{"formula": "gas-phase dissociation Mo(OAc)3⁺ → Mo(OAc)2 + OAc⁺ (rearranged)", "xc": "ωB97M-V//ωB97X-D3(BJ)", "remark": "not checked against measurements", "reaction energy for dissociation at 0 K [eV]": 4.64}
{"formula": "Br atom loss from gas-phase FeBr2(CO)4⁻ to give FeBr(CO)4⁻", "xc": "ωB97M-V//ωB97X-D3(BJ)", "remark": "not checked against measurements; far from the other functionals; the double hybrid and the other functionals disagree", "reaction energy for dissociation at 0 K [eV]": 2.10}
{"formula": "gas-phase dissociation CoCl2(NMe3)⁻ → CoCl(NMe3) + Cl⁻", "xc": "ωB97M-V//ωB97X-D3(BJ)", "remark": "not checked against measurements", "reaction energy for dissociation at 0 K [eV]": 1.64}
{"formula": "gas-phase dissociation SnMe(OH)3⁺ → Sn(OH)3 + CH3⁺", "xc": "ωB97M-V//ωB97X-D3(BJ)", "remark": "not checked against measurements", "reaction energy for dissociation at 0 K [eV]": 2.70}
{"formula": "H atom loss from gas-phase HfH2F2⁻ to give HfHF2⁻", "xc": "ωB97M-V//ωB97X-D3(BJ)", "remark": "not checked against measurements", "reaction energy for dissociation at 0 K [eV]": 2.92}
{"formula": "the gas-phase dissociation Al(AsH3)⁻ → Al⁻ + AsH3", "xc": "ωB97M-V//ωB97X-D3(BJ)", "remark": "not checked against measurements", "reaction energy for dissociation at 0 K [eV]": 0.22}
{"formula": "gas-phase dissociation Rh(thd)(CO)2⁻ → Rh(thd)(CO)⁻ + CO", "case": "thd: 2,2,6,6-tetramethyl-3,5-heptanedionato", "xc": "ωB97M-V//ωB97X-D3(BJ)", "remark": "not checked against measurements", "reaction energy for dissociation at 0 K [eV]": 1.11}
{"formula": "W(CO)4(PF3)⁺ → CO⁺ + W(CO)3(PF3) (gas phase)", "xc": "ωB97M-V//ωB97X-D3(BJ)", "remark": "not checked against measurements; far from the other functionals", "reaction energy for dissociation at 0 K [eV]": 8.11}
{"formula": "Cl atom loss from gas-phase ZrHCl3⁻ to give ZrHCl2⁻", "xc": "ωB97M-V//ωB97X-D3(BJ)", "remark": "not checked against measurements; a ground state's spin is unsure", "reaction energy for dissociation at 0 K [eV]": 5.30}
{"formula": "gas-phase reaction IrI(CO)3⁻ → Ir(CO)3 + I⁻", "xc": "ωB97M-V//ωB97X-D3(BJ)", "remark": "not checked against measurements", "reaction energy for dissociation at 0 K [eV]": 1.75}
{"formula": "AgCl(N2)⁻(g, loosely bound complex) → Ag(N2)(g) + Cl⁻(g)", "xc": "ωB97M-V//ωB97X-D3(BJ)", "remark": "not checked against measurements; a ligand is only loosely held, with no true bond", "reaction energy for dissociation at 0 K [eV]": 1.21}
{"formula": "gas-phase dissociation TiCp2Cl⁺ → TiCp2⁺ + Cl", "xc": "ωB97M-V//ωB97X-D3(BJ)", "remark": "not checked against measurements", "reaction energy for dissociation at 0 K [eV]": 3.16}
{"formula": "gas-phase dissociation Mo(cod)(CO)4⁺ → Mo(CO)4 + cod⁺", "case": "cod: 1,5-cyclooctadiene", "xc": "ωB97M-V//ωB97X-D3(BJ)", "remark": "not checked against measurements; far from the other functionals", "reaction energy for dissociation at 0 K [eV]": 4.10}
{"formula": "anion fragmentation (Ir(CO)2(NO)⁻ → Ir(CO)2 + NO⁻, gas phase)", "xc": "ωB97M-V//ωB97X-D3(BJ)", "remark": "not checked against measurements; unsure, as CCSD(T) disagrees", "reaction energy for dissociation at 0 K [eV]": 3.71}
{"formula": "gas-phase dissociation 1-C6H12⁺ → CH3CH2CH2CHCHCH2⁺ + H", "case": "parent molecule: 1-hexene", "xc": "ωB97M-V//ωB97X-D3(BJ)", "remark": "not checked against measurements", "reaction energy for dissociation at 0 K [eV]": 1.60}
{"formula": "unimolecular decomposition of the free FeCl2(CO)4 cation to Cl + FeCl(CO)4⁺", "xc": "ωB97M-V//ωB97X-D3(BJ)", "remark": "not checked against measurements; a ground state's spin is unsure", "reaction energy for dissociation at 0 K [eV]": 1.72}
{"formula": "GeCl2(OH)2⁺ → Cl⁺ + GeCl(OH)2 in the gas phase", "xc": "ωB97M-V//ωB97X-D3(BJ)", "remark": "not checked against measurements", "reaction energy for dissociation at 0 K [eV]": 5.80}
{"formula": "gas-phase dissociation CoMe2⁺ → CoMe + CH3⁺", "xc": "ωB97M-V//ωB97X-D3(BJ)", "remark": "not checked against measurements", "reaction energy for dissociation at 0 K [eV]": 4.06}
{"formula": "the gas-phase dissociation MoCl(NCMe)2⁺ → Mo(NCMe)2 + Cl⁺", "case": "NCMe: acetonitrile", "xc": "ωB97M-V//ωB97X-D3(BJ)", "remark": "not checked against measurements", "reaction energy for dissociation at 0 K [eV]": 12.43}
{"formula": "the gas-phase dissociation MoCl4Br⁺ → MoCl3Br + Cl⁺", "xc": "ωB97M-V//ωB97X-D3(BJ)", "remark": "not checked against measurements", "reaction energy for dissociation at 0 K [eV]": 5.30}
{"formula": "the gas-phase dissociation SnH(NH2)3⁻ → Sn(NH2)3 + H⁻", "xc": "ωB97M-V//ωB97X-D3(BJ)", "remark": "not checked against measurements; the ion is at best metastable", "reaction energy for dissociation at 0 K [eV]": 2.11}
{"formula": "Rh(CO)2⁺ → CO⁺ + Rh(CO) (gas phase)", "xc": "ωB97M-V//ωB97X-D3(BJ)", "remark": "not checked against measurements; a ground state's spin is unsure", "reaction energy for dissociation at 0 K [eV]": 7.79}
{"formula": "the gas-phase dissociation HfH2Cl2⁻ → HfH2Cl + Cl⁻", "xc": "ωB97M-V//ωB97X-D3(BJ)", "remark": "not checked against measurements", "reaction energy for dissociation at 0 K [eV]": 2.84}
{"formula": "O atom loss from gas-phase AsO2(OH)⁻ to give AsO(OH)⁻", "xc": "ωB97M-V//ωB97X-D3(BJ)", "remark": "not checked against measurements", "reaction energy for dissociation at 0 K [eV]": 4.24}
{"formula": "gas-phase dissociation Ti(NMe2)(OH)⁺ → Ti(OH) + NMe2⁺", "xc": "ωB97M-V//ωB97X-D3(BJ)", "remark": "not checked against measurements; unsure, as CCSD(T) disagrees; a ground state's spin is unsure; the ion is taken intact, though it has a lower isomer", "reaction energy for dissociation at 0 K [eV]": 6.24}
{"formula": "Ni + O⁺ dissociation channel of gas-phase NiO⁺", "xc": "ωB97M-V//ωB97X-D3(BJ)", "remark": "not checked against measurements; the double hybrid and the other functionals disagree", "reaction energy for dissociation at 0 K [eV]": 8.35}
{"formula": "SnHI2⁺ → I⁺ + SnHI in the gas phase", "xc": "ωB97M-V//ωB97X-D3(BJ)", "remark": "not checked against measurements", "reaction energy for dissociation at 0 K [eV]": 3.99}
{"formula": "O atom loss from gas-phase OsO3⁻ to give OsO2⁻", "xc": "ωB97M-V//ωB97X-D3(BJ)", "remark": "not checked against measurements", "reaction energy for dissociation at 0 K [eV]": 5.51}
{"formula": "the gas-phase dissociation RhFCl2⁺ → RhCl2 + F⁺", "xc": "ωB97M-V//ωB97X-D3(BJ)", "remark": "not checked against measurements; a ground state's spin is unsure", "reaction energy for dissociation at 0 K [eV]": 9.51}
{"formula": "gas-phase dissociation ZrCl(NMe2)2⁺ → ZrCl(NMe2) + NMe2⁺", "xc": "ωB97M-V//ωB97X-D3(BJ)", "remark": "not checked against measurements; a ground state's spin is unsure; the ion is taken intact, though it has a lower isomer", "reaction energy for dissociation at 0 K [eV]": 6.92}
{"formula": "gas-phase dissociation HfCl2(NMe2)⁺ → HfCl(NMe2)⁺ + Cl", "xc": "ωB97M-V//ωB97X-D3(BJ)", "remark": "not checked against measurements", "reaction energy for dissociation at 0 K [eV]": 5.00}
{"formula": "gas-phase dissociation ZrF4(PH3)⁺ (in loosely held pieces) → ZrF4 + PH3⁺", "xc": "ωB97M-V//ωB97X-D3(BJ)", "remark": "not checked against measurements", "reaction energy for dissociation at 0 K [eV]": 0.48}